First-principles data

r2SCAN gives a dilute Sb solute in La7Pd3 (P63mc) a heat of solution of Sb on Pd's site of -2.77 eV, a heat of solution of Sb on Pd's site at saturation of 0.48 eV, a change of volume by one atom of Sb on Pd's site of 15.1 Å³ and a binding energy of Sb on Pd's site with a vacancy of 0.16 eV.